Calculated properties

amorphous SiO2 with 4.1 OH per nm², band of the antisymmetric deformation of CH3 bonded to C (2 modes per cell) at the reacting site after the step O-H* + Si(nPr)(OMe)3 → O-Si(nPr)(OMe)2* + MeOH, 1.5 nm² cell by r2SCAN+rVV10 (remark: such values missed their lab check in r2SCAN+rVV10; one small patch, and a learned potential made the glass; the product may have lower forms) → intensity-weighted mean harmonic frequency 1491 1/cm, harmonic wavenumber with deuterium substituted for hydrogen 1079 1/cm
gaseous SbHMe, name: hydrido(methyl)antimony by ωB97M-V//ωB97X-D3(BJ) (remark: not checked against measurements) → vertical ionization energy 8.03 eV, IE_ad 7.99 eV, vertical EA 1.00 eV, adiabatic electron affinity 1.06 eV, vertical detachment energy of the anion 1.06 eV
clean W(110), reaction [C2H3O2]* + Mo(MeCp)(CO)2(NO) → [C2H3O2]Mo(MeCp)(CO)(NO)* + CO (Mo(MeCp)(CO)2(NO) = dicarbonyl(methylcyclopentadienyl)(nitrosyl)molybdenum) at a full inhibitor layer of acetic acid (bound by AcOH → C2H3O2* + ½ H2; 7.4 per nm²), less one molecule per cell,, 1.48 nm² surface unit cell by r2SCAN+rVV10 (remark: an unconfirmed saddle) → Bader charge on the reacting O atom in the transition state -1.26 e, Bader charge on the reacting Mo atom in the transition state 1.59 e, Bader charge on the reacting C atom in the transition state 0.97 e
elemental silicon, Mo interstitial defect, charge +1, spin 1/2, about C3v symmetry, nucleus: Si with 4 Si at 2.36 to 2.37 Å, 5.93 Å from the atom with the most spin, mean of 3 alike by r2SCAN on HSE06 geometries (remark: sensitive to the k-mesh; the isotropic part lacks core polarization) → isotropic hyperfine constant a(²⁹Si) -6.52 MHz, A_dip(²⁹Si) (A∥ = A_iso + 2A_dip) -1.37 MHz